Simulation summary

compound & case & method & distance from O to its farthest first-shell neighbor [Å] \\
\hline
monoclinic CuMnO2 & uniaxial strain ∥ [010]: -0.75% & DFT-PBEsol & 1.924 \\